Computed values

crystal & space group & case & theory & calculated minimum vertical band gap [eV] \\
\hline
Ga$_8$P$_3$As$_5$ & P2 & - & hybrid DFT (HSE06) & 1.887 \\
GeSi5C6 & P3m1 & on the lattice of SnSi5C6 & HSE06@PBE & 4.081 \\